## entrance-channel complex of the gas-phase protolysis reaction Co(acac)2 + HN(CH3)2 = Co(N(CH3)2)(acac) + Hacac, quartet; Hacac: acetylacetone (enol), acac: acetylacetonate
ωB97X-D3(BJ) results
entropy change from the isolated reactants at 298 K and 1 bar: -155.0 J/(mol K)
net charge of the first reactant fragment from Hirshfeld population analysis: -0.21 e
spin density summed over the first reactant's atoms: 2.94

## the reactant complex of the gas-phase abstraction Nb(CH3)3Cl2 + OH → Nb(CH2)(CH3)2Cl2 + H2O, doublet
ωB97X-D3(BJ) results
entropy change from the isolated reactants at 298 K and 1 bar: -143.3 J/(mol K)
Nb–O distance for the extra bond between the two reactants: 2.12 angstrom
Mayer bond index of the additional Nb–O bond joining the two reactants: 0.56
Cl–O distance for the extra bond between the two reactants: 2.27 angstrom
Mayer bond index of the additional Cl–O bond joining the two reactants: 0.42
net charge of the first reactant fragment from Hirshfeld population analysis: 0.04 e

## the product complex of the gas-phase protolysis Rh(CH2CHCH2)(CO)2 + HBr → RhBr(CO)2 + CH3CHCH2, singlet
ωB97X-D3(BJ) results
entropy change from the isolated reactants at 298 K and 1 bar: -130.6 J/(mol K)
net charge of the first reactant fragment from Hirshfeld population analysis: 0.28 e

## product complex of the vapor-phase ligand redistribution InF3 + SiCl(CH3)3 → InClF2 + SiF(CH3)3, S = 0
ωB97X-D3(BJ) results
entropy change from the isolated reactants at 298 K and 1 bar: -143.9 J/(mol K)
net charge of the first reactant fragment from Hirshfeld population analysis: -0.11 e

## entrance-channel complex of the gas-phase protolysis reaction Co(acac)2 + (CH3)2NNH2 = Co(CH3N(CH3)NH)(acac) + Hacac, quartet; Hacac: acetylacetone (enol), acac: acetylacetonate
ωB97X-D3(BJ) results
entropy change from the isolated reactants at 298 K and 1 bar: -175.1 J/(mol K)
net charge of the first reactant fragment from Hirshfeld population analysis: -0.17 e
spin density summed over the first reactant's atoms: 2.94

## the reactant complex of the gas-phase insertion Co(tmeda)Cl2 + SiF2 → Co(SiClF2)(tmeda)Cl, quartet; tmeda: tetramethylethylenediamine
ωB97X-D3(BJ) results
entropy change from the isolated reactants at 298 K and 1 bar: -165.8 J/(mol K)
net charge of the first reactant fragment from Hirshfeld population analysis: 0.26 e
spin density summed over the first reactant's atoms: 2.99

## pre-reactive complex for gas-phase ligand exchange between NbI5 and SiH(CH3)3 to form NbHI4 and SiI(CH3)3, S = 0
ωB97X-D3(BJ) results
entropy change from the isolated reactants at 298 K and 1 bar: -167.4 J/(mol K)
Nb–Si distance for the extra bond between the two reactants: 3.48 angstrom
Mayer bond index of the additional Nb–Si bond joining the two reactants: 0.14
net charge of the first reactant fragment from Hirshfeld population analysis: -0.07 e